amorphous InGaZnO4, Zn atom (bonded to 3 O; to 4 O without the defect; 1.62 Å from the defect) at an O vacancy (charge 0; the missing O was bonded to 1 In, 1 Ga and 1 Zn; nearest metals Zn at 1.6 Å, Ga at 1.9 Å, In at 1.9 Å, Ga at 2.6 Å and Ga at 3.0 Å); LAK on r²SCAN geometries (remark: such values missed their lab check; a learned potential made the glass); nuclear quadrupole coupling constant C_Q of ⁶⁷Zn: 14.7 MHz